LAK on r²SCAN geometries run on amorphous In-Ga-Zn-O (In:Ga:Zn = 1:3:6), Zn atom (bonded to 4 O; 3.30 Å from the defect) at an O vacancy (charge +2; the missing O was bonded to 1 Ga and 2 Zn; nearest metals Ga at 1.8 Å, Zn at 2.6 Å, Zn at 3.0 Å, Zn at 3.3 Å and Zn at 3.5 Å) (remark: such values missed their lab check; a learned potential made the glass; includes a lasting rearrangement of the glass) finished: zinc-67 quadrupolar coupling C_Q = 19.0 MHz
ωB97M-V//ωB97X-D3(BJ) run on NH2⁻ formation from ReO3(NH2) by gas-phase DEA with loss of neutral ReO3 (remark: not checked against measurements) finished: 0 K thermochemical limit for the reaction = 3.27 eV